First-principles data

r²SCAN run on AgCu₂GaS₄ (silver copper gallium sulfide) (space group I4̄2m) finished: E_f = -0.42 eV/atom
r²SCAN run on Hf₆AlN (hafnium aluminum nitride) (space group R3̄) finished: E_f = -0.56 eV/atom
r²SCAN run on BaMg₂Ag₃ intermetallic (space group Cmcm) finished: E_f = -0.21 eV/atom
r²SCAN run on Y5SbS4 (space group Immm) finished: E_f = -2.04 eV/atom